DFT results

compound; symmetry; system; theory; remark; result
Si₂H₆ on Rh(111) in the presence of preadsorbed acac (1.9 ligands/nm²); -; 1.57 nm² cell, acac: acetylacetonate; rev-vdW-DF2; "this method missed its lab check on clean surfaces; an adsorbed state may be short-lived; only a state on top of the layer, and a chemisorbed one may have been missed; it may split as it lands"; adsorption energy E_ads (negative = bound) -0.27 eV
scandium-doped Hf₀.₅Zr₀.₅O₂ in the polar Pca2_1 phase, Sc on 6.25% of cation sites with compensating V_O on 1.56% of O sites; -; (001) film at +2% biaxial strain, one quasi-random Hf15Zr15Sc2O63 cell, uniform polarization reversal with the polar and spacer layers swapping roles; r²SCAN+rVV10; -; "mean anion travel with respect to the cation sublattice 0.499 Å; path-averaged effective charge of an anion -1.88 e"
gaseous TiClBr3⁺; -; doublet, cation of: tribromochlorotitanium; ωB97X-D3(BJ); -; "ZPVE 0.125 eV; smallest harmonic wavenumber 57 cm⁻¹; largest harmonic wavenumber 564 cm⁻¹"
zinc-blende GeSi; F-43m; W on Si's site; DFT-r2SCAN; this charge state isn't settled; "nearest-neighbour W–Ge distance, charge state -1 2.43 Å; displacement of W from the lattice site in charge state -1 0.02 Å"
amorphous InGaZnO4 of low density (5.24 g/cm³); -; "Ga atom (bonded to 4 O; 3.89 Å from the defect) at interstitial H (charge -1; as a hydroxyl; nearest metals Ga at 2.4 Å, Zn at 2.5 Å, Zn at 2.5 Å, In at 2.6 Å and In at 3.1 Å)"; LAK on r²SCAN geometries; "such values missed their lab check; a learned potential made the glass; metals trap two of the electrons, and in HSE06 such forms are almost never as stable as charge +1; includes a lasting rearrangement of the glass"; C_Q (e²qQ/h) of ⁷¹Ga -10.6 MHz
the gas-phase ion-pair formation e⁻ + Ir(MeCp)(chd) → Ir(chd)⁺ + MeCp⁻ + e⁻; -; chd: 1,3-cyclohexadiene; PBE0-D3(BJ)//ωB97X-D3(BJ); not checked against measurements; thermochemical threshold Eth(0 K) 9.91 eV
Ge; Fd3̄m, no. 227; 1/2[110](001) slip, between atomic planes 1.42 Å apart; LDA on r²SCAN geometries; not checked against measurements; unstable stacking-fault energy, relaxed only along the normal 1758 mJ/m²
H₂PO₄⁻-mediated Si–O bond scission in the SiO₂ model cluster Si(OSiH₃)₂F-OSiH₃ in water; -; 3 further explicit waters, etchant at 1 mol/L, associative path; r²SCAN-D4/SMD//B3LYP-D4; this method missed its lab check; "complexation free energy at 25 °C (reactant complex minus separated reactants) 30.6 kJ/mol; ΔG(separated reactants → intermediate adduct) at 25 °C 16.5 kJ/mol; ΔG(TS2, Si–O cleavage + H transfer) vs. separated reactants at 25 °C 36.2 kJ/mol; relative Gibbs energy of the post-reaction complex (25 °C, separated reactants as zero) 17.9 kJ/mol"